clean anatase TiO2(101) surface, surface O atom (bonded to 2 Ti, and to Si of the adsorbate; 0.2 Å above the adsorbate-free surface's top heavy atom) beside reacted SiHCl3 (split into Cl2HSi (on O and Ti) and Cl (on Ti)), coverage = 0.86/nm2; r2SCAN+rVV10 (remark: other products may be lower); shortest bond length O-Ti 2.04 Å; longest bond length O-Ti 2.17 Å; bond length O-Si (to the adsorbate) 1.61 Å